Computed values

* freestanding 2H-phase MoS2 monolayer with one Mo atom replaced by Ti under 2% in-plane biaxial compression: r2SCAN+rVV10 (remark: a lower bound, as the guest's own compounds aren't counted; not checked against measurements) E_f(q = 0), Mo-rich, μ_Ti = μ(hcp Ti) 0.05 eV, E_f(q = 0), S-rich, μ_Ti = μ(hcp Ti) -2.68 eV
* gallium nitride (#186), O interstitial at the c-type screw TD, [0001] Burgers vector, [0001] line, energetically preferred core among those found, defect–defect distance along the line 10.4 Å: DFT-r2SCAN O nearest-neighbour distance at the dislocation core (q = +2) 1.85 angstrom, Loewdin partial charge of the oxygen atom at the dislocation core, for overall defect charge +2 -0.69 e, lowest-energy site to core center distance (q = +2) 3.2 angstrom, ΔV/V (Voronoi) of its most favorable site in the clean core (q = +2) 1.0 %
* germanium (100) surface in the 2×1 reconstruction with one bromine atom at each end of every dimer, etch step (*Ge)2(*GeBr)GeBr + HF(g) → (*Ge)2GeBrF + *GeHBr (HF breaking the Ge-Ge dimer bond), simulation box with 1.28 nm² in-plane area: HSE06-D3(BJ)//r2SCAN+rVV10 with a ωB97M-V cluster correction (remark: r2SCAN+rVV10 missed its lab check on barriers) activation energy from the adsorbed state 1.91 eV, E(TS) − E(separated reactants) 1.70 eV, backward activation energy E_a,b 1.22 eV, overall activation energy (maximum energy increase from any state to any subsequent state) 1.91 eV
* CH3F(ads) → CH3(ads) + F(ads) on RuAl(110) with mixed Al/Ru termination: RPBE//rev-vdW-DF2 (remark: the saddle is mainly another motion than the bond's breaking; further bonds break past the saddle; the reactant is unbound in this method, so this means little) energy barrier for the surface reaction from the adsorbed initial state 0.66 eV
* boron nitride (#216), pair made of a C atom occupying a N lattice site and a missing N atom, charge state -1, total spin 1/2, point group approx. Cs: DD-PBE0 on HSE06 geometries total spin-up minus spin-down population of the B atoms 0.85 electrons, total spin-up minus spin-down population of the C atoms 0.00 electrons, total spin-up minus spin-down population of the N atoms 0.15 electrons
* ordered Hf0.5Zr0.5O2 (#7), pair made of a C atom occupying an O lattice site and a La atom occupying a Hf lattice site, polar orthorhombic phase, Hf and Zr in alternate (001) planes, charge 0, spin 1/2, on the O site with 2 Hf and 2 Zr at a mean 2.19 Å, about C1 symmetry, nucleus: Zr with 6 O at 2.05 to 2.18 Å and 1 C at 2.59 Å, 2.59 Å from the atom with the most spin: DD-PBE0 on HSE06 geometries (remark: this charge is never the stable one; the isotropic part lacks core polarization) anisotropic component (A∥ − A_iso)/2 of the ⁹¹Zr hyperfine tensor -8.86 MHz
* zircon (ZrSiO4), missing O atom, charge +1, spin 1/2, about Cs symmetry, nucleus: Zr with 7 O at 2.08 to 2.23 Å, 3.13 Å from the atom with the most spin: DFT-HSE06 (remark: this charge is never the stable one; the isotropic part is numerically unsure by about 3 MHz; the isotropic part lacks core polarization) ⁹¹Zr hyperfine interaction tensor eigenvalue closest to zero 1.44 MHz, zirconium-91 principal hyperfine coupling (intermediate in magnitude) 8.45 MHz, largest-magnitude principal value of the ⁹¹Zr hyperfine tensor 9.48 MHz
* cyclo[CCH2CH2CHCHCH2CH2CH]_ads → cyclo[CCCH2CH2CHCHCH2CH2]_ads + H_ads at the iridium (100) surface: rev-vdW-DF2 (remark: not checked against measurements) energy of reaction with all species adsorbed separately -0.80 eV
* Ga–N bond cleavage in GaCl2(H2O)-NHGa(OH)2(H2O) (a cluster model of GaN) by HF2⁻ in aqueous solution, 3 additional explicit waters, etchant concentration 1 mol/L, via initial coordination of the entering group to the metal: LC-ωPBE-D3(BJ)/SMD//B3LYP-D4 (remark: this method missed its lab check; includes the metal's uptake of water; the metal may hold too few waters; forms with a further bridge, which can be much lower, were left out) G_rel of the product complex (25 °C, reference: infinitely separated reactants) -27.1 kJ mol⁻¹
* gas-phase ligand exchange Co(tmeda)Cl2 + Al(CH3)3 → Co(tmeda)(CH3)Cl + Al(CH3)2Cl, tmeda: tetramethylethylenediamine: ωB97X-D3(BJ) 298 K reaction entropy at 1 bar 13.7 J/(mol K), change in zero-point energy on reaction -0.6 kJ mol⁻¹
* O_i close to the Si(001)–HfO2 boundary, 0.9 Å into the amorphous HfO2 from interface 2, the lower (001) face of Si against HfO2, bonded to 1 Hf + 1 Si at charge 0, bonded to 1 Hf + 1 Si at charge -2: HISS (remark: one site in one model; its rebonding leaves an atom further out short of a bond; the defect moves or rebonds away from this site; the same calculation in HSE06 missed its lab check) effective correlation energy U_eff at charge state -1 -3.25 eV
* titanium dioxide (#136), rutile-type structure, shear on (010) along [001], other stresses relaxed: DFT-r2SCAN separation of the titanium–oxygen neighbours most extended by the load when sheared to 0% strain 1.981 angstrom, separation of the titanium–oxygen neighbours most extended by the load when sheared to 1.4% strain 1.981 angstrom
* Mg diffusion along the Σ3(112)[1-10] symmetric tilt GB in fcc Rh: RPBE (remark: the same calculation in r2SCAN missed its lab check) ΔE_sub of Mg relative to the most stable Mg state there 0.00 eV, relative stability of the Mg_Rh–V_Rh pair (energy above the most stable Mg state there) 1.02 eV, energy penalty for Mg as an interstitial or interstitialcy relative to its most stable state there 2.36 eV
* gas-phase abstraction Al(CH3CH(CH3)O)(CH3)2 + O → Al(CH3CH(CH2)O)(CH3)2 + OH: r2SCAN-D4//ωB97X-D3(BJ) Δ_rH(298 K) -26.4 kJ mol⁻¹
* amorphous ternary oxide containing indium and gallium in a mole ratio of 1 to 5, O atom (bonded to 3 Ga; 2.56 Å from the defect) at interstitial H (charge -1; as H on metal; nearest metals Ga at 1.5 Å, Ga at 3.0 Å, Ga at 3.0 Å, Ga at 3.2 Å and Ga at 3.3 Å): HSE06 on r2SCAN geometries (remark: such values missed their lab check; a learned potential made the glass; usually not the lowest form at this charge) C_Q(¹⁷O) 5.64 MHz
* amorphous phase of In-Ga-Zn-O with 3:2:1 cation stoichiometry, O atom (neighbours Ga at 1.80 Å (which has 4 O), In at 2.15 Å (6 O), In at 2.22 Å (6 O); 2.6 Å from the defect) at an O vacancy (charge 0; the missing O was bonded to 1 In, 2 Ga and 1 Zn; nearest metals Ga at 1.8 Å, In at 1.8 Å, Zn at 2.5 Å, Ga at 2.5 Å and Ga at 3.5 Å): HSE06 ΔSCF on r2SCAN geometries (remark: not checked against measurements; a learned potential made the glass) core-electron binding energy shift ΔCEBE of O 1s from the O mean in the defect-free film 0.40 eV
* amorphous ternary oxide containing gallium and zinc in a mole ratio of 1 to 1, O atom (bonded to 3 Ga; 2.82 Å from the defect) at interstitial H (charge -1; as a hydroxyl; nearest metals Zn at 2.4 Å, Zn at 2.5 Å, Ga at 2.6 Å, Zn at 2.7 Å and Ga at 2.9 Å): DFT-r2SCAN (remark: such values missed their lab check; a learned potential made the glass; metals trap two of the electrons) C_Q(¹⁷O) 5.84 MHz, asymmetry parameter η of the electric field gradient tensor 0.49
* amorphous ternary oxide containing indium and gallium in a mole ratio of 2 to 1, O atom (bonded to 2 In and 1 Ga; 3.99 Å from the defect) at an O vacancy holding one H (charge +1; as H on metal; the missing O was bonded to 4 In; nearest metals In at 2.2 Å, In at 2.2 Å, In at 2.5 Å, In at 2.6 Å and Ga at 3.6 Å): DFT-r2SCAN (remark: such values missed their lab check; a learned potential made the glass) C_Q(¹⁷O) 5.77 MHz, asymmetry parameter η of the electric field gradient tensor 0.40
* Hf2Si2O5N2 glass, one Ar atom: transition-state theory on r2SCAN+rVV10 (remark: not checked against measurements; a learned potential made the glass; uncertain by an order of magnitude or more; a real film may be far more permeable; in some cells what the saddle joins is unconfirmed, or the top is approximate, as no saddle converged) log10 permeability in mol/(m s Pa) at 25 °C (dilute-gas limit, median of 5 cells) -72.0, log10 permeability in mol/(m s Pa) at 200 °C (dilute-gas limit, median of 5 cells) -50.8, log10 permeability in mol/(m s Pa) at 400 °C (dilute-gas limit, median of 5 cells) -40.0, log10 permeability in mol/(m s Pa) at 900 °C (dilute-gas limit, median of 5 cells) -29.0
* 3C-gallium phosphide, pair made of an O atom occupying a P lattice site and a Te atom occupying a P lattice site, charge +1, spin 1/2, about C1 symmetry, nucleus: P with 4 Ga at 2.34 to 2.36 Å, 2.36 Å from the atom with the most spin: DFT-HSE06 (remark: this charge is never the stable one; the isotropic part lacks core polarization) ³¹P isotropic hyperfine interaction a_iso 76.6 MHz, ³¹P anisotropic hyperfine coupling constant b (A∥ = a + 2b) 13.2 MHz
* amorphous HfO2 surface at a coverage of 6.7 F atoms per nm², surface Hf atom (bonded to 3 O and 3 F, and to O of the adsorbate; 2.6 Å below the adsorbate-free surface's top heavy atom) beside intact adsorbed HCOOH, surface coverage 0.84 nm⁻²: r2SCAN ΔSCF on r2SCAN+rVV10 geometries (remark: its lab check passed, but had no case like this; one small patch, and a learned potential made the glass; the surface is metastable, as it has a lower form; at best metastable, as a reacted form is lower; a bond of the surface opens; less sure for a transition metal in a compound) hafnium 4f7/2 core-electron binding energy shift (ΔCEBE) from the same level in the substrate 0.65 eV, Hf 4f7/2 CLS in the initial-state approximation, relative to the substrate peak 0.37 eV, ΔBE_final(Hf 4f7/2) vs. substrate peak 0.28 eV
* argutite (germanium dioxide), pair made of an Al atom occupying a Ge lattice site and a Ga atom occupying a Ge lattice site, charge -1, spin 1/2, about Cs symmetry, nucleus: Ga with 6 O at 1.89 to 2.05 Å, part of the defect, 2.05 Å from the atom with the most spin: DFT-HSE06 (remark: the isotropic part lacks core polarization) principal value of A(⁶⁹Ga) closest to zero -37.0 MHz, intermediate-magnitude principal value of the ⁶⁹Ga hyperfine tensor -37.6 MHz, principal value of A(⁶⁹Ga) with the greatest magnitude -39.2 MHz
* wurtzite zinc oxide (#186), P atom occupying an O lattice site, M_tot = 0 μ_B at q = +5, M_tot = 1 μ_B at q = +4, metastable state at q = +5: HISS (remark: it has rearranged away from the named sites; the same atoms are lower as another defect; one charge is never the lowest (negative U); an unsure charge correction; from an extrapolated curve; such values missed their lab check) energy released on relaxing charge state +4 from the equilibrium geometry of charge state +5 to its own 1.26 eV, Huang–Rhys S of the final charge state +4 after a vertical transition at the geometry of charge state +5 61
* amorphous phase of In-Ga-Zn-O with 3:1:1 cation stoichiometry, O atom (bonded to 3 In and 1 Zn; 3.24 Å from the defect) at an O vacancy with one H 3.9 Å away (charge +1; as H on metal; the missing O was bonded to 1 In and 3 Zn; the metals nearest to the vacant site are Zn at 2.0 Å, Zn at 2.1 Å, Zn at 2.4 Å, In at 2.5 Å and In at 3.0 Å): HSE06 on r2SCAN geometries (remark: such values missed their lab check; a learned potential made the glass) C_Q(¹⁷O) -2.23 MHz